Computed values

[r2SCAN+U, with Tb³⁺ and U = 5 eV] As7 Se18 Tb19 (space group P1, No. 1), U: 5, valence: 3: position of the highest occupied 4f level (r2SCAN+U) = -3.5 eV, position of the lowest unoccupied 4f level (r2SCAN+U) = 2.6 eV
[r2SCAN+U, with Gd³⁺ and U = 5 eV] Gd1 O4 Rb2 Sc1 (space group P2/c, No. 13), U: 5, valence: 3: position of the highest occupied 4f level (r2SCAN+U) = -4.6 eV, position of the lowest unoccupied 4f level (r2SCAN+U) = 7.2 eV
[r2SCAN+U, with Er³⁺ and U = 5 eV] Er1 Rb1 S2 (space group R-3m, No. 166), U: 5, valence: 3: position of the highest occupied 4f level (r2SCAN+U) = -5.2 eV, position of the lowest unoccupied 4f level (r2SCAN+U) = 3.5 eV
[r2SCAN+U, with Pr³⁺ and U = 5 eV] Ga1 O6 Pr2 Sc1 (space group P2_1/c, No. 14), U: 5, valence: 3: position of the highest occupied 4f level (r2SCAN+U) = -1.3 eV, position of the lowest unoccupied 4f level (r2SCAN+U) = 4.5 eV
[r2SCAN+U, with Gd³⁺ and U = 5 eV] Gd8Si4O19 (space group P1), U: 5, valence: 3: position of the highest occupied 4f level (r2SCAN+U) = -6.6 eV, position of the lowest unoccupied 4f level (r2SCAN+U) = 4.9 eV
[r2SCAN+U, with Pr³⁺ and U = 5 eV] Pr3CBr5 (space group C2/m), U: 5, valence: 3: position of the highest occupied 4f level (r2SCAN+U) = -3.4 eV, position of the lowest unoccupied 4f level (r2SCAN+U) = 2.2 eV